Simulation summary

compound & symmetry & system & theory & remark & result \\
\hline
Sn4SSe2Te & R3m & - & PET-MAD-S 1.6 (machine-learned potential) & without LO-TO splitting & highest Γ-point phonon frequency 204 cm-1 \\
Sr5Bi2OSe & P4/mmm & - & r²SCAN & - & mean atomic volume 32.2 Å^3/atom \\
CaSn2S3 & P-3m1 & at a pressure of 3 GPa & PET-MAD-S 1.6 (machine-learned potential) & - & mean atomic volume 23.4 Å^3/atom \\
Mg3Al2Se6 & R3 & - & GGA-PBEsol & - & mean atomic volume 26.1 Å^3/atom \\
Ni3C & P6_322 & - & PBEsol+DMFT & - & highest long-lived on-site d-electron moment in the paramagnetic (PM) phase 0.070 μB; maximum equal-time d-shell moment 1.055 μB; quasiparticle mass enhancement 1.373 \\
TaRu & P4/mmm & +1.5% [001] uniaxial strain, lateral dimensions fixed & GGA-PBEsol & - & electronic density of states near the Fermi level (within about 0.2 eV) 1.007 states/eV per atom; average Fermi velocity 4.948 10⁵ m/s; ΔE vs. the undeformed cell 3.668 meV per atom; uniaxial normal stress (compression negative) 5.541 GPa \\
VNbO4 & P-42_1m & - & GGA-PBEsol & - & electronic density of states near the Fermi level (within about 0.4 eV) 0.380 states/eV per atom; spin polarization near the Fermi level 77.44 %; maximum local spin moment 1.613 μB \\
Cu2GaAlSe4 & Aem2 & - & LC-ωPBE & - & calculated minimum vertical band gap 5.534 eV \\
Rh2NiCu2Al5 & Cm & - & HSE & - & electronic density of states near the Fermi level (within about 0.2 eV) 0.319 states/eV per atom \\
BaCaZnSe3 & Cm & - & MACE-MPA-0 (machine-learned potential) & - & mean atomic volume 29.2 Å^3/atom \\
H6SeSBr2 & R3m & (0001)-plane biaxial strain: +1%, cell clamped out of plane & rev-vdW-DF2 & doubtful & electron effective mass m* 0.54 m_e \\
Ag2Nb2SeS5 & Cm & - & LAK & doubtful: it includes the strain energy of another functional's geometry & E_form -0.77 eV per atom \\